Calculations on an In atom (bonded to 5 O; to 4 O without the defect; 3.87 Å from the defect) at interstitial H (charge -1; as a hydroxyl; nearest metals Zn at 2.5 Å, In at 2.5 Å, In at 2.6 Å, Zn at 2.6 Å and In at 3.6 Å) in low-density amorphous InGaZnO4 (5.24 g/cm³) with DFT-r2SCAN (remark: not checked against measurements; a learned potential made the glass; metals trap two of the electrons, and in HSE06 such forms are almost never as stable as charge +1; includes a lasting rearrangement of the glass; without the cell's charged background, about 0.2 eV higher per unit of positive charge; with the core hole its sign may differ) yield an initial-state In 1s core-level binding energy shift relative to the In average in the defect-free film of 0.18 eV and an In 1s BE shift (initial state only, same atom, defective minus pristine) of 0.20 eV.